{"compound": "gaseous SbCl2(hmds)", "system": "hmds: bis(trimethylsilyl)amido", "method": "PBE0-D3(BJ)", "μ [D]": 3.55, "HOMO level [eV]": -7.42, "calculated H-L gap [eV]": 6.08, "zero-point energy (ZPE) [kJ/mol]": 608.7, "standard molar entropy at 298 K [J/(mol K)]": 619, "harmonic ν̃ of the most intense IR band [cm-1]": 893}